DFT results

A surface Ti atom (bonded to 5 N, and to F of the adsorbate; 0.2 Å above the adsorbate-free surface's top heavy atom; one of 3 alike) beside reacted SF4 (split into FS (on Ti) and 3 × F (on Ti)) on clean TiN(100) surface (0.86 nm⁻² coverage) was studied in r²SCAN ΔSCF on r²SCAN+rVV10 geometries (remark: its lab check passed, but had no case like this; other products may be lower), where its titanium 2p3/2 core-electron binding energy shift (ΔCEBE) from the same level in the substrate equals 1.00 eV, its initial-state contribution to the substrate-referenced titanium 2p3/2 binding-energy shift equals 0.89 eV and its final-state (screening) contribution to the Ti 2p3/2 binding energy shift from the substrate line equals 0.11 eV.

Within HSE06 ΔSCF on r²SCAN+rVV10 geometries, a surface Ti atom (bonded to 4 O, and to O of the adsorbate; 1.6 Å below the adsorbate-free surface's top heavy atom) beside intact adsorbed butanal on hydroxylated anatase TiO₂(001) slab with 4.7 terminally bound OH per nm² of surface (0.78 nm⁻² coverage) (remark: the real surface's full reconstruction is left out; at best metastable, as a reacted form is lower; a bond of the surface opens; less sure for a transition metal in a compound) is found to have a titanium 2p3/2 core-electron binding energy shift (ΔCEBE) from the same level in the substrate of -0.44 eV.